Computed values

Al2Y (space group Fd-3m), V_Al-V_Y divacancy; RPBE (remark: the same calculation in r2SCAN missed its lab check on diffusion in compounds); effective formation energy at 300 °C and exact stoichiometry 2.88 eV
gas-phase reaction [Cd(OEt)2]2 → 2 Cd(OEt)2; a collision-limit estimate on PBE0-D3(BJ) (remark: not checked against measurements); upper bound on log10(k∞/s⁻¹) at 200 °C 2.5; upper bound on log10(k∞/s⁻¹) at 300 °C 5.4; upper bound on log10(k∞/s⁻¹) at 400 °C 7.4
S atom at an interstitial site inside a suspended 1T-ZrS2 monolayer; HSE (remark: the same atoms are lower as another defect; depends on the cell's size; not checked against measurements); binding energy of the free neutral atom to the sheet (positive if bound) -0.26 eV
amorphous In-Ga-Zn oxide (In:Ga:Zn = 3:2:1), In atom (neighbours O at 2.06, 2.08, 2.12, 2.54 and 2.54 Å; H at 1.74 Å; nearest metal Zn at 3.03 Å; 1.74 Å from the defect) at interstitial H (charge -1; as H on metal; nearest metals In at 1.7 Å, In at 2.0 Å, Ga at 2.6 Å, Ga at 2.7 Å and Ga at 3.5 Å); HSE06 on r2SCAN geometries (remark: such values missed their lab check, which had only other elements; a learned potential made the glass; usually not the lowest form at this charge); QCC C_Q for In-115 -272 MHz; electric field gradient asymmetry parameter 0.81
F on O's site in amorphous In-Zn oxide (In:Zn = 1:2), at an O site originally bonded to Zn at 1.95 Å, In at 2.15 Å, In at 2.23 Å, Zn at 2.46 Å, In at 2.48 Å; HISS (remark: a learned potential made the glass; not checked against measurements; one site in one model); reaction energy Er for occupying the vacant O site from ½F2 (charge state going from 0 to +1, electron chemical potential at the CBM, negative if downhill) -5.14 eV; reaction energy Er for occupying the vacant O site from ½F2 (charge state going from +2 to +1, electron chemical potential at the CBM, negative if downhill) -3.87 eV
clean tungsten (110) surface, reaction HfCl4 → HfCl3* + Cl* at a full inhibitor layer of acetic acid (bound by AcOH → C2H3O2* + ½ H2; 7.4 per nm²), cell footprint 1.48 nm², gas pressure set to 10 Pa; transition-state theory on rev-vdW-DF2//r2SCAN+rVV10 (remark: not checked against measurements; from a constrained structure, not a true saddle; the inhibitors move aside, over an unknown barrier; the product can fall back, so it assumes a further step that takes 1 s; the top may be a constrained point on the way into the layer; with estimated vibrations); base-10 logarithm of the per-site net rate in s⁻¹ at 150 °C, assuming no competing reactions -21.3; base-10 logarithm of the per-site net rate in s⁻¹ at 250 °C, assuming no competing reactions -19.9; base-10 logarithm of the per-site net rate in s⁻¹ at 350 °C, assuming no competing reactions -19.0
reaction Cu(Me-amd)* → Cu* + Me-amd* on Al-terminated θ-CuAl2(001), Me-amd: N,N'-dimethylacetamidinate; RPBE//rev-vdW-DF2 (remark: no saddle, as the path falls straight to the products); proposed-path barrier height above the adsorbed initial state 0.56 eV; apparent barrier along the proposed path, referenced to the gas-phase reactant -2.85 eV
Si, H_i-Sn_Si complex, charge -1, C3v symmetry, local vibrational mode: the 2nd highest of 2, a bend or wag of H across its bond to Si, 2-fold degenerate; r²SCAN; harmonic vibrational frequency 775 cm^-1; harmonic vibrational frequency (64-site supercell, single k-point) 806 cm^-1; harmonic wavenumber with deuterium substituted for the hydrogen atom of the defect 559 cm^-1
pre-reaction complex of the gas-phase ligand exchange MoI4 + Al(CH3)3 → Mo(CH3)I3 + Al(CH3)2I, triplet state; PW6B95-D3(BJ)//ωB97X-D3(BJ) (remark: not checked against measurements); H − H(separated reactants) at 298 K -28.8 kJ mol⁻¹
wurtzite Al0.75Sc0.25N with Zn on 2.08% of the cation sites and Zr on 2.08% of the cation sites, stress-free, one quasi-random Al34Sc12ZrZnN48 cell, single domain; r2SCAN+rVV10 (remark: not checked against measurements); e33 2.23 C m⁻²; e31 -0.70 C m⁻²; e15 -0.29 C m⁻²; clamped-film piezoelectric coefficient e31,f -1.88 C m⁻²
F_O in low-density a-InGaZnO4 (4.75 g/cm³), charge -1, as a fluoride ion, with two electrons trapped near it, with F bonded to Ga at 1.87 Å, In at 2.24 Å; r²SCAN (remark: a learned potential made the glass); largest harmonic vibrational wavenumber with only the defect atoms free to move 447 cm^-1; Bader charge on that F atom -0.79 e
surface-hydroxylated m-HfO2(-111) (2.3 OH_t and 2.3 OH_br per nm²), O atom (bonded to H and C, and to Hf of the surface; donating an H bond to O) of intact adsorbed MeOH, surface coverage 0.76 nm⁻²; r2SCAN+rVV10; d_O-H 1.01 Å; d_O-C 1.43 Å; interatomic distance of the O-Hf bond (adsorbate to substrate) 2.28 Å; r(H···O) as hydrogen-bond donor 1.61 Å; height h above the top non-H atom of the adsorbate-free slab 0.4 Å
the gas-phase dissociative ionization e⁻ + InHFCl → InFCl⁺ + H + 2 e⁻; PBE0-D3(BJ)//ωB97X-D3(BJ) (remark: not checked against measurements); thermodynamic energy threshold E_thr at 0 K 11.28 eV
GaN, point defect Sr_Ga, most favourable atomic arrangement for each defect charge; HSE (remark: not checked against measurements); relaxation volume ΔV_rel of the -1 charge state, Fermi energy at the valence band edge 15.6 Å³; relaxation volume of the defect with charge -1, electron chemical potential at the CBM 9.5 Å³; change in formation energy per unit tensile biaxial strain in the (001) plane for charge state -1 with the Fermi level at the valence band maximum -307 meV/%; linear coefficient of E_f(ε) for uniaxial stress in the [100] direction, ε > 0 in tension, charge state -1, εF at the VBM -104 meV/%
a single Al adatom at a B step (with a triangular microfacet) of Al(111); r2SCAN+rVV10; closest Al contact distance at the base of the step 2.70 Å; unsigned Hirshfeld atomic spin moment at the foot of the step 0.00 Bohr magnetons
gas-phase ion-pair formation e⁻ + Ga(C5Me5)Me → Ga(C5Me5)⁺ + CH3⁻ + e⁻; PBE0-D3(BJ)//ωB97X-D3(BJ) (remark: not checked against measurements; a structure keeps a stray imaginary mode); thermodynamic energy threshold E_thr at 0 K 7.51 eV
gaseous ScCl2(NHMe), name: dichloro(methylamido)scandium; ωB97X-D3(BJ); scandium–chlorine distance (centre to ligand) 2.306 Å; d(Sc–N) 1.933 Å; ∠Cl–Sc–Cl 129 deg; smallest Cl–Sc–N bond angle 115 deg; largest ∠Cl–Sc–N 116 deg
vacant O site near the interface of SiO2 on Si3N4, at a depth of 0.2 Å in amorphous SiO2 from interface 2, 2-fold coordinated by Si; TASK (remark: one site in one model; one charge is only metastable; the defect moves or rebonds away from this site; the same calculation in HSE06 missed its lab check); ε(+2/0) − E_VBM, a-Si3N4 -0.29 eV; ε(+1/0) − E_VBM, a-Si3N4 -0.72 eV
the gas-phase dissociative electron attachment e⁻ + SiFCl2 → SiFCl + Cl⁻; r2SCAN-D4//ωB97X-D3(BJ) (remark: not checked against measurements); thermodynamic energy threshold E_thr at 0 K -0.49 eV
gas-phase reaction ZrH(NMe2)3 → ZrH(NMe2)2 + NMe2; r2SCAN-D4//PBE0-D3(BJ) (remark: not checked against measurements); DH_298 (bond dissociation enthalpy) 357.0 kJ mol⁻¹
reaction Co(Cp)* → Co* + (Cp)* on Si-terminated CoSi2(111) precovered with 16.1 Si per nm², surface cell area 1.12 nm²; optB88-vdW//rev-vdW-DF2 (remark: the same calculation in rev-vdW-DF2 missed its lab check on clean surfaces' barriers); activation energy from the adsorbed reactant 1.66 eV; reverse barrier height, Eb,rev, from products at infinite separation on the surface 0.54 eV; ΔETS relative to the clean surface (gas-phase reference for both) 0.69 eV
Ni replacing one Pd atom in isolated 1L pentagonal PdS2; r2SCAN+rVV10 (remark: such values missed their lab check); (−/0) CTL above the VBM 1.83 eV; (−/0) CTL below the CBM -0.39 eV; position of the 0/-1 defect transition level relative to E_vac -3.92 eV
(30-32)[1-210] STGB in hcp Ru; RPBE (remark: the same calculation in r2SCAN missed its lab check); grain-boundary energy, γGB 1.530 J/m²
gaseous ZrI3, name: zirconium triiodide; ωB97X-D3(BJ); zirconium–iodine distance (centre to ligand) 2.652 Å; ∠I–Zr–I 120 deg
borazine adsorbed on bare Cu(111), coverage 1.14 × 10¹⁴ cm⁻², molecular state; vdW-DF2 (remark: the same calculation in r2SCAN+rVV10 missed its lab check); Ead (negative values indicate attraction to the surface) -0.44 eV
electron-impact polar dissociation of MoF gas to F⁻ + Mo⁺; r2SCAN-D4//ωB97X-D3(BJ) (remark: not checked against measurements); thermodynamic energy threshold E_thr at 0 K 9.01 eV
restructured amorphous Al2O3 bearing OH groups, of which 5.4 per nm² have been replaced with chlorine, removal of one surface atom as AlCl3(g), 1.11 nm² surface cell; RPBE//r2SCAN+rVV10 (remark: not checked against measurements; a rebuilt layer, which a real surface needn't reach; an upper bound; one patch of a glass that a learned potential made); energy of removal at the most favourable site found, using surface ligands where any are needed 3.36 eV
monoclinic (P21/c) HfO2 with Gd on 12.5% and Ce on 6.25% of cation sites and compensating vacancies on 3.12% of O sites, fully relaxed, single Hf26Gd4Ce2O62 SQS; r2SCAN+rVV10 (remark: not checked against measurements); Hill-averaged bulk modulus 191 GPa; Hill average of the shear modulus, μH 84 GPa
SiC (space group P63mc), one S atom replacing one C atom at the (0001)-plane stacking fault SF(4,1), 4H host, Zhdanov sequence running toward the Si-terminated surface, 0 charge state, energy zero at its bulk hexagonal site; r2SCAN (VASP) (remark: not checked against measurements; the charge may not stay on the guest; a lower structure may be missing); E_site (cubic stacking, 0.3 Å from the fault midplane toward the anion face) -0.609 eV; site energy at 2.2 Å from the fault center toward the cation face (cubic stacking) -0.263 eV; E_site (cubic stacking, 2.8 Å from the fault midplane toward the anion face) -0.615 eV; segregation energy in a hexagonally stacked layer 4.7 Å from the fault centre towards the cation face -0.094 eV; site energy at 9.8 Å from the fault center toward the cation face (cubic stacking) 0.069 eV
the gas-phase ion-pair formation e⁻ + ZrCl3(OMe) → ZrCl3⁻ + OCH3⁺ (rearranged) + e⁻; B2GP-PLYP-D3(BJ)//ωB97X-D3(BJ) (remark: not checked against measurements; a ground state's spin is unsure; spin-contaminated); thermodynamic energy threshold E_thr at 0 K 10.99 eV
amorphous indium gallium zinc oxide with an atomic ratio of In:Ga:Zn = 2:2:1, H atom (neighbours Zn at 1.91 Å (which has 4 O), In at 1.93 Å (5 O), In at 2.08 Å (6 O); nearest O at 2.45 and 2.46 Å) at interstitial H (charge -1; as H on metal; nearest metals Zn at 1.9 Å, In at 1.9 Å, In at 2.1 Å, In at 3.2 Å and In at 3.3 Å); LAK on r2SCAN geometries (remark: such values missed their lab check, which had only other elements; a learned potential made the glass; usually not the lowest form at this charge); ²H QCC (C_Q) -0.034 MHz; electric field gradient asymmetry parameter 0.83
F atom adsorbed on the amorphous SiO2 surface at 4.1 OH/nm², coverage of 0.69 nm⁻²; ωB97M-V//r2SCAN+rVV10 (remark: the same calculation in r2SCAN+rVV10 missed its lab check; one small patch, and a learned potential made the glass; the surface is metastable, as it has a lower form; a bond of the surface opens); Ead (negative values indicate attraction to the surface) -1.84 eV; adsorption energy relative to ½ F2 -1.02 eV